H2 adsorbed on amorphous SiO₂ (4.1 OH/nm²) after the reaction O-H* + Ru(PhEt)(Et-chd) → O-Ru(PhEt)(Et-chd·H)* (1.45 nm² cell) was studied in ωB97M-V//r²SCAN+rVV10 (remark: not checked against measurements; one patch of a glass that a learned potential made; the precursor's own reaction is doubtful; the slab has a lower form), where its molecular adsorption energy (negative if bound) equals -0.09 eV.

splitting of SiF₂(CH₃)₂* into co-products SiF₂CH₃* and CH₃* on the (110) face of tungsten was studied in rev-vdW-DF2 (remark: this method missed its lab check; the saddle is mainly another motion than the bond's breaking), where its activation barrier from the adsorbed reactant equals 0.63 eV and its energy of the transition state relative to the gas-phase reactant equals 0.20 eV.

An O atom (bonded to 3 In; to 3 In and 1 Zn without the defect; 2.25 Å from the defect) at an O vacancy (charge +2; the missing O was bonded to 2 In, 1 Ga and 1 Zn; nearest metals Ga at 2.1 Å, In at 2.4 Å, Zn at 2.6 Å, In at 2.8 Å and Zn at 3.2 Å) in InGaZnO₄ in the amorphous state was studied in DFT (r2SCAN) (remark: such values missed their lab check; a learned potential made the glass; includes a lasting rearrangement of the glass), where its quadrupole coupling C_Q of ¹⁷O equals 3.93 MHz and its field-gradient asymmetry η equals 0.54.

Within DFT (r2SCAN), a Ga atom (neighbours O at 1.85, 1.86 and 1.86 Å; nearest metal Zn at 2.72 Å; 1.78 Å from the defect) with the most spin in its sphere at an O vacancy (charge +1; the missing O was bonded to 1 Ga and 2 Zn; nearest metals Zn at 1.6 Å, Ga at 1.8 Å, Zn at 2.4 Å, Zn at 2.6 Å and Ga at 2.8 Å) in amorphous In-Ga-Zn oxide (In:Ga:Zn = 1:3:6) (remark: a learned potential made the glass; this form is never the stable one in HSE06) is found to have a net s spin on the atom (in its PAW sphere) of 0.088 electrons, a net p spin on the atom (in its PAW sphere) of 0.112 electrons and a net d spin on the atom (in its PAW sphere) of 0.007 electrons.

Within transition-state theory on r²SCAN+rVV10, the reaction Si-O + H2O → Si-OH + H-O of one molecule with one Si-O bond in HfSiO₄ in the amorphous state (at one 1.68 Å bond picked for a low product, with the attacked Si bonded to 4 O, and the leaving O to 2 Si at an angle of 130° to the bond) (remark: not checked against measurements; a learned potential made the glass; other bonds change too; may be several orders of magnitude too high; the search is unsure in glasses with a metal; includes the molecule's move from another atom, where it may react more easily; no tunnelling or back reaction) is found to have a log10 of the rate constant in s⁻¹ (once the molecule is beside the bond, 25 °C) of -38.8.

A Ga atom (bonded to 4 O; 3.42 Å from the defect) at interstitial H (charge -1; as H on metal; nearest metals In at 2.0 Å, In at 2.0 Å, In at 2.3 Å, Zn at 3.0 Å and Zn at 3.0 Å) in amorphous InGaZnO_x (In/Ga/Zn molar ratio 4/2/3) was studied in LAK on r²SCAN geometries (remark: such values missed their lab check; a learned potential made the glass; usually not the lowest form at this charge; includes a lasting rearrangement of the glass), where its quadrupole coupling C_Q of ⁷¹Ga equals 20.7 MHz.

The aluminum–nitrogen complex (Al_{Hf}–N_{O}) in m-hafnium oxide (charge +3, spin 1/2, on the O site with 3 Hf at a mean 2.08 Å, about C1 symmetry, nucleus: O with 1 Al at 1.85 Å and 3 Hf at 2.19 to 2.26 Å, 2.61 Å from the atom with the most spin) was studied in r²SCAN on HSE06 geometries, where its quadrupole coupling eQVzz/h of ¹⁷O equals 1.02 MHz and its net spin on the atom (in its Voronoi cell) equals 0.013 electrons.

gaseous cyclo[OSiH2OSiH2OSiH2] was studied in ωB97X-D3(BJ), where its dipole moment equals 0.00 D.